Computed values

formula	space group	system	method	surface formation energy [J/m²]
sodium cyanate	R3m	(02-21)-oriented surface	r²SCAN+rVV10	0.40
LaNi2As2	P4/nmm	(1 1 2)-oriented surface, spin-unpolarized	DFT (r2SCAN)	0.99